Computed values

shandite Co3Sn2S2, AFM stacking of FM (0001) layers | DFT (PBE) (remark: doubtful: it includes the strain energy of another functional's geometry) | total energy with respect to the ferromagnetically initialised solution: 12.25 meV per Co atom
Cs2CoSiO4 in Cmc2_1, #36, spin polarisation off | PBE+U (remark: doubtful: it includes the strain energy of another functional's geometry) | total energy with respect to the ferromagnetically initialised solution: 3012 meV per Co atom
antiperovskite Co3ZnN, spin polarisation off | RPBE (remark: doubtful: it includes the strain energy of another functional's geometry) | total energy with respect to the ferromagnetically initialised solution: 61.31 meV per Co atom
CoBr2 in P-3m1, #164, spin polarisation off | LDA+U (remark: doubtful: the run may have ended in a false, metastable or unconverged electronic or spin state) | total energy with respect to the ferromagnetically initialised solution: 289.9 meV per Co atom
Co2ZrSnH6 in Amm2, #38, AFM stacking of FM (100) layers | optB86b-vdW (remark: doubtful: it includes the strain energy of another functional's geometry) | total energy with respect to the ferromagnetically initialised solution: -0.07 meV per Co atom
WCo3 in Pmmm, #47, AFM stacking of FM (110) layers | DFT (PBE) (remark: doubtful: it includes the strain energy of another functional's geometry) | total energy with respect to the ferromagnetically initialised solution: 33.18 meV per Co atom
WCo2Al in Fm-3m, no spin | DFT (PBE) | total energy with respect to the ferromagnetically initialised solution: 72.89 meV per Co atom
ordered Ta0.75Nb0.25Co2 in R3m, #160, spin polarisation off | LAK (remark: doubtful: it includes the strain energy of another functional's geometry) | total energy with respect to the ferromagnetically initialised solution: 275.5 meV per Co atom
CoSO4 in Cmcm, no spin | PBE+U (remark: doubtful: it includes the strain energy of another functional's geometry) | total energy with respect to the ferromagnetically initialised solution: 2132 meV per Co atom
ordered Co2Si0.75Ge0.25 in Pm, #6, AFM stacking of FM (010) layers | DFT (r2SCAN) (remark: doubtful: it includes the strain energy of another functional's geometry) | total energy with respect to the ferromagnetically initialised solution: 35.79 meV per Co atom
ThCo2Sn2 in P4/nmm, #129, AFM stacking of FM (110) layers | rVV10 (remark: doubtful: it includes the strain energy of another functional's geometry) | total energy with respect to the ferromagnetically initialised solution: -0.03 meV per Co atom
L11 CoPt, AFM stacking of FM (0001) layers | DFT (PBE) (remark: doubtful: it includes the strain energy of another functional's geometry) | total energy with respect to the ferromagnetically initialised solution: 90.26 meV per Co atom
Co2OS in P-4m2, #115, spin polarisation off | PW91 (remark: doubtful: it includes the strain energy of another functional's geometry) | total energy with respect to the ferromagnetically initialised solution: 19.64 meV per Co atom
ordered Ba0.75Sr0.25CoO3 in Pm, #6, spin polarisation off | DFT (PBE) (remark: doubtful: it includes the strain energy of another functional's geometry) | total energy with respect to the ferromagnetically initialised solution: 119.8 meV per Co atom
NbWCo6 in P-6m2, #187, AFM stacking of FM (0001) layers | DFT (PBEsol) (remark: doubtful: it includes the strain energy of another functional's geometry) | total energy with respect to the ferromagnetically initialised solution: -1.97 meV per Co atom
face-centered cubic Co, spin polarisation off | DFT (PBE) (remark: doubtful: it includes the strain energy of another functional's geometry) | total energy with respect to the ferromagnetically initialised solution: 198.8 meV per Co atom